Simulation summary

We ran rev-vdW-DF2 on CH3CH2CH2C adsorbed on Al/Cu-terminated η2-CuAl(001) (axes b < c < a) and found that its shortest bond from adsorbate C to surface Al is 1.95 Å, its shortest bond from adsorbate C to surface Cu is 2.20 Å and its longest C-C bond length within the adsorbate is 1.54 Å.